According to r²SCAN, triclinic Sr2MnAlS5 (P1, triclinic) has a Mn 3d electron count per atom (filled states) of 5.3, a centroid of the occupied Mn 3d PDOS (E_VBM = 0) of -2.98 eV, an Al 3p electron count per atom (filled states) of 1.7, a S 3p electron count per atom (filled states) of 5.1 and a centroid of the occupied S 3p PDOS (E_VBM = 0) of -2.33 eV. According to r²SCAN, tetragonal Ca2Rh4InSb3 (P-4m2, tetragonal) has an elastic constant C11 of 137 GPa, an elastic constant C12 of 79.3 GPa, an elastic constant C13 of 100 GPa, an elastic constant C33 of 167 GPa, an elastic constant C44 of 33.0 GPa and an elastic constant C66 of 38.2 GPa. At the r2SCAN+rVV10 shifted to the HSE06 gap level, Ag2GeSe2S (Cmc21) shows a calculated absorption onset relative to the band gap of 0.31 eV, a direct optical absorption onset E_onset at 10 μm⁻¹ of 2.08 eV, a direct absorption coefficient at 589 nm of 11 per μm and an ideal PCE at 0.5 μm absorber thickness (direct transitions only) of 23.5 %. At the r²SCAN level, monoclinic CoAu5Zn6 (C2/m, monoclinic) shows a N(EF) with SOC of 0.21 per eV per atom.